Calculated properties

Formula  Space group  Theory  B_0 [GPa]
NaFePtO4  P2/m  r²SCAN+U  81
Li2BaNb4O8  P2_1/m  r²SCAN+rVV10  163
RbVCl6  C2/c  r²SCAN+rVV10  18
BiIrSe2  R-3m  r²SCAN+rVV10  83
ZrNbN  P4/mmm  r²SCAN  217
Hg3Ta4O12  R3  r²SCAN  106
Ba4Pd2Ge  I-42d  r²SCAN  26
Li10ZnP4  P-43m  r²SCAN  47